DFT results

* RbLiGeF6 (P312), (11-20) face, 10.4-Å-thick slab: HSE06 E_surf 0.57 J m-2
* Zr5Ru4Ni (P4/mmm), (110) face, 9.1-Å-thick slab: MACE-MPA-0 (machine-learned potential) E_surf 1.73 J m-2
* La6AlSb2 (P-62m), (10-10) face, 14.7-Å-thick slab: HSE06 (remark: doubtful: it includes the strain energy of another functional's geometry) E_surf 0.72 J m-2
* calcium silicon nitride (CaSiN2) (I-42d), (110) face, 5.5-Å-thick slab: MS1 (remark: doubtful: it includes the strain energy of another functional's geometry) E_surf 1.46 J m-2
* BaNiGe (Cmce), (001) face, 7.7-Å-thick slab: PBEsol E_surf 1.14 J m-2
* Co4Pt3Pd2Ni (P4/mmm), (110) face, 3.8-Å-thick slab: EAM (force field) E_surf 2.31 J m-2
* Au2Cu (I4/mmm), (001) face, 5.5-Å-thick slab: r2SCAN+SOC (remark: doubtful: it includes the strain energy of another functional's geometry) E_surf 0.89 J m-2
* NiCuAl4 (P-3m1), (10-10) face, 9.8-Å-thick slab: PBEsol E_surf 1.23 J m-2
* BSi2As (I-42d), (110) face, 3.6-Å-thick slab: PBEsol+D3(BJ) (remark: doubtful: it includes the strain energy of another functional's geometry) E_surf 1.65 J m-2
* HgZn4S3Se2 (Imm2), (010) surface, 7.9 Å film: PET-OMat-S+D3(BJ) (machine-learned potential) E_surf 0.53 J m-2
* In4GaP3As2 (Imm2), (100) surface, 8.3 Å film: r2SCAN E_surf 0.64 J m-2
* Ag3Al5 (Cm), (010) face, 7.3-Å-thick slab: r2SCAN E_surf 1.01 J m-2
* TaWN (P4/nmm), (100) face, 7.7-Å-thick slab: PBEsol E_surf 3.69 J m-2
* Sr6PtBi2 (P-62m), (10-10) face, 7.6-Å-thick slab: r2SCAN E_surf 0.46 J m-2
* CaScNi2Al4 (Amm2), (010) face, 10.0-Å-thick slab: r2SCAN E_surf 1.62 J m-2
* KLi2AcBi2 (P-3m1), (11-20) face, 9.8-Å-thick slab: PET-OMat-S (machine-learned potential) E_surf 0.44 J m-2
* Rh6Al2B (Fm-3m), (111) surface, 13.5 Å film: MACE-MPA-0 (machine-learned potential) E_surf 1.97 J m-2
* ZrCuGa (P-6m2), (11-20) surface, 10.4 Å film: MACE-MPA-0 (machine-learned potential) E_surf 1.60 J m-2
* wolframite-type GaTaO4 (P2/c), (010) surface, 5.6 Å film: SevenNet-0+D3(BJ) (machine-learned potential) (remark: doubtful: the cells may differ in a second way, such as a distortion that only some of them made, so their differences needn't come from the stated change) E_surf 0.89 J m-2
* Ti3Ge (Cmcm), (001) face, 9.1-Å-thick slab: MACE-MPA-0 (machine-learned potential) E_surf 1.70 J m-2
* TaWMo2 (Imm2), (010) face, 9.0-Å-thick slab: EAM (force field) E_surf 2.27 J m-2
* BaMg2FeH8 (P-3m1), (10-10) face, 3.9-Å-thick slab: MS2 (remark: doubtful: it includes the strain energy of another functional's geometry) E_surf 0.50 J m-2
* IrCo2NiGa4 (R-3m), (11-20) surface, 10.3 Å film: PET-OMat-S (machine-learned potential) E_surf 1.10 J m-2
* CrSi2-type tantalum digermanide, (11-20) face, 6.6-Å-thick slab: vdW-DF3-opt1 (remark: doubtful: it includes the strain energy of another functional's geometry) E_surf 1.74 J m-2
* Cd2ZnTe3 (Cc), (010) surface, 6.7 Å film: r2SCAN E_surf 0.30 J m-2
* NbPtGe (Pnma), (010) face, 9.8-Å-thick slab: HSE06 (remark: doubtful: it includes the strain energy of another functional's geometry) E_surf 2.11 J m-2
* Sc6C2Bi3 (I4/mmm), (101) face, 4.3-Å-thick slab: r2SCAN E_surf 0.97 J m-2
* YAg8 (I4/mmm), (101) face, 7.6-Å-thick slab: optB86b-vdW (remark: doubtful: it includes the strain energy of another functional's geometry) E_surf 1.14 J m-2
* Ba2La4As3N2 (I4/mmm), (101) face, 14.3-Å-thick slab: PBEsol E_surf 0.69 J m-2
* SrAu2ZnSn (I-4m2), (100) face, 4.4-Å-thick slab: SG4 (remark: doubtful: it includes the strain energy of another functional's geometry) E_surf 0.88 J m-2
* Cs2ZnSnTe4 (I-42m), (100) surface, 13.5 Å film: LDA (remark: doubtful: it includes the strain energy of another functional's geometry) E_surf 0.23 J m-2
* MgScNi (P-62m), (10-10) surface, 18.2 Å film: r2SCAN E_surf 1.26 J m-2